Simulation summary

Crystal	Symmetry	Case	measured	Functional	Remark	Result
PtAg5	P4/mmm	-	-	r²SCAN	-	resistivity times mean free path, ρλ (along c) 13.04 10⁻¹⁶ Ω m²; energy relative to the P-62m structure 5.29 meV/atom
monoclinic Au2Bi2CsK3	Pm, No. 6	-	-	HSE06	-	hole mass (harmonic mean over directions) 1.583 m_e; shear modulus (Hill average) 6.01 GPa; Young's modulus (Hill average) 15.84 GPa; highest zone-centre vibration of the computed cell 149.5 cm⁻¹; energy of mixing from Cs2AuBi and K2AuBi in the Cmcm structure 10.76 meV/atom; Poisson's ratio (Hill average) 0.318
K2AlF6	P-3m1	-	-	SevenNet-l3i5 (machine-learned potential)	-	elastic constant C44 10.56 GPa; Poisson's ratio (Hill average) 0.295; longitudinal speed of sound in a polycrystal 3.973 km/s; transverse speed of sound in a polycrystal 2.142 km/s; elastic Debye temperature 291.7 K
trigonal AgSSeY	P3m1, No. 156	-	-	r2SCAN+SOC	-	volume 25 Å³ per atom
monoclinic Ag2Al2OS3	Pc, No. 7	-	-	MACE-MPA-0 (machine-learned potential)	-	formation energy -1.1 eV per atom
orthorhombic B2Mo2Ni	-	-	-	r²SCAN	-	formation energy -0.5 eV per atom
triclinic Br4Cu2I2Te	P-1, No. 2	-	-	r2SCAN+rVV10	-	energy of mixing from Cu2TeBr6 and Cu2TeI6 in the R-3 structure 4.889 meV/atom
SO2	Aea2	-	-	rVV10	-	calculated band gap 2.4 eV
tetragonal C2CuNa	P4/mmm, No. 123	-	-	MACE-MPA-0 (machine-learned potential)	-	lowest optical phonon at the zone centre (negative if imaginary) 116.4 cm⁻¹
cubic AsNaSr	F-43m, No. 216	-	-	HSE06	-	calculated band gap 2.0 eV
hexagonal Al3CuSn2Y3	P-62m, No. 189	-	-	PBEsol	-	density of states within about 0.2 eV of the Fermi level 0.483 states/eV per atom; shear modulus (Hill average) 47.58 GPa; Young's modulus (Hill average) 119.0 GPa; elastic constant C11 124.6 GPa; elastic constant C12 52.93 GPa; elastic constant C13 54.77 GPa
B2 AlPd	Pm-3m, No. 221	under +2.25% shear between [110] and [001]	-	HSE06	-	density of states within about 0.2 eV of the Fermi level 0.257 states/eV per atom; mean Fermi velocity 12.70 10⁵ m/s; energy relative to the unstrained cell 1.555 meV/atom; shear stress 1.514 GPa
SrRh2Sn2	I4/mmm	on the lattice of SrAg2Sn2	-	TM	-	density of states within about 0.2 eV of the Fermi level 0.627 states/eV per atom
hexagonal CuNiSb2Sr2	P-6m2, No. 187	(0001) in-plane biaxial strain of -2.4%	-	r2SCAN+rVV10	-	volume 25 Å³ per atom
rhombohedral AgCaClSe	R-3m, No. 166	(0001) in-plane biaxial strain of +3%	-	revPBE0	-	calculated band gap 3.3 eV
trigonal AsB3PSb	P3m1, No. 156	+0.8% [0001] uniaxial strain	-	MACE-MPA-0 (machine-learned potential)	-	volume 15 Å³ per atom
SnPb3O4	I4mm	-	-	HSE06	-	formation energy -1.1 eV per atom
tetragonal AgY3	P4/mmm, No. 123	-	-	MACE-MPA-0 (machine-learned potential)	-	highest zone-centre vibration of the computed cell 120.6 cm⁻¹
K4SiCN4	C2/m	-	-	PET-MAD-S 1.6 (machine-learned potential)	-	volume 20 Å³ per atom
tetragonal Al3Au2Zn	P4/mmm, No. 123	-	-	PBEsol	-	resistivity times mean free path, ρλ (along c) 31.27 10⁻¹⁶ Ω m²
cubic F6PbRb2Zn	Fm-3m, No. 225	-	-	PBEsol	without LO-TO splitting	highest zone-center phonon 475 cm⁻¹
monoclinic Cd3S2Te4Zn3	Cm, No. 8	(001) biaxial strain, ε∥ = +1.5%, ε⊥ = 0	-	HSE06	without LO-TO splitting	highest zone-center phonon 264 cm⁻¹
Heusler AlCu2Ti	-	-1.5% [110] uniaxial strain	-	PBEsol	-	density of states within about 0.2 eV of the Fermi level 0.420 states/eV per atom; mean Fermi velocity 4.965 10⁵ m/s; energy relative to the unstrained cell 1.243 meV/atom; uniaxial stress, positive in tension -2.256 GPa
MgInAlO4	Imma	-	-	MACE-MPA-0 (machine-learned potential)	-	formation energy -2.5 eV per atom
4H-SiC	P63mc	-	a = 3.08 Å (4H, may contain about 1 at% Al, X-ray diffraction), density = 3.22 g/cm³ (4H, 298 K, from lattice parameters)	r²SCAN	-	lattice constant a 3.077 Å; lattice constant c 10.07 Å; density 3.225 g/cm³; mean distance to the nearest neighbour 1.884 Å; shortest distance from Si to another atom 1.883 Å
orthorhombic HfO4Zr	Pmn2_1, No. 31	-	Hf0.5Zr0.5O2 (alloy, Pca21): static permittivity = 36 (10 nm film, 1 kHz, zero bias, oxygen-rich (10 s ozone dose), ferroelectric, small-signal capacitance)	r²SCAN	-	static dielectric constant 27
Al2Se5	I4/m	+2% uniaxial strain along [100]	-	HSE06	-	calculated smallest direct gap 2.496 eV
AgBi3O6	P2/m	-	-	HSE06	doubtful	hole mass (harmonic mean over directions) 3.688 m_e
NaLaTi2O6	R3	-	-	r²SCAN	doubtful	electron effective mass 0.93 electron masses
MoC	Cmcm	-	MoC (phase not stated): band gap = 0 eV (a metal, no gap)	HISS	-	calculated band gap 0.0 eV
tetragonal HgS2Zn	P-4m2, No. 115	-	-	r²SCAN	-	calculated band gap 0.9 eV
MoVTe4	P-6m2	-1.5% uniaxial strain along [1-100]	-	HSE06	-	magnetic moment 0.2 μB per atom